r²SCAN ΔSCF on r²SCAN+rVV10 geometries gives a surface Co atom (bonded to H and 9 Co; level with the adsorbate-free surface's top heavy atom; one of 3 alike) beside the adsorbed product of the step SiHMe3 → SiMe3* + H* on bare Co(0001) surface (coverage 1.19 per nm²) (remark: its lab check passed, but had no case like this; the product may have lower forms; about the mean of a spin-split line) an EB(Co 2p3/2) − EB(substrate Co 2p3/2) of -0.08 eV, an initial-state Co 2p3/2 chemical shift referenced to the substrate signal of -0.11 eV and a final-state relaxation term in BE(Co 2p3/2) − BE(substrate Co 2p3/2) of 0.03 eV.

PBEsol ΔSCF on r²SCAN+rVV10 geometries gives a Co atom (in C12H10Co2O6; bonded to 4 C and Co, and to 2 Mo of the surface) of reacted dicobalt hexacarbonyl tert-butylacetylene (rearranged) on Mo(110)-(2×1) with 0.5 ML of O in threefold hollow sites (coverage 0.55 per nm²) (remark: not checked against measurements; other products may be lower; less sure for a transition metal in a compound) a core-level Co 2p3/2 binding-energy shift (relative to Co bonded to 5 C and Co in gaseous CCTBA, after adding the adsorbate-free surface's work function) of -1.87 eV.

RPBE ΔSCF on r²SCAN+rVV10 geometries gives a Co atom (bonded to H, 4 C and Co, and to Rh of the surface) of intact adsorbed dicobalt hexacarbonyl tert-butylacetylene on bare Rh(111) surface (coverage 1.01 per nm²) (remark: not checked against measurements; partly dissociated, with a bond stretched by over 18%; at best metastable, as a reacted form is lower; less sure for a transition metal in a compound) a core-level Co 2p3/2 binding-energy shift (relative to Co bonded to 5 C and Co in gaseous CCTBA, after adding the adsorbate-free surface's work function) of -2.92 eV.